Computed values

## amorphous HfO2 layer contacted on both sides by Pt(111), Pt atom (bonded to 1 O at 2.00 Å and 9 Pt at 2.61 to 2.99 Å; bonded to the added O; 2.3 Å into the electrode from the electrode's outer plane) at interstitial O (2.9 Å into the electrode from the electrode's outer plane) in a stack
r2SCAN ΔSCF results
remark: atoms' shifts narrowly missed their lab check; one small model of the interface; the stack has a lower, rebuilt form; includes a wider rearrangement of the stack
Pt 4f binding energy shift with respect to the average peak position within the electrode without the defect: 0.47 eV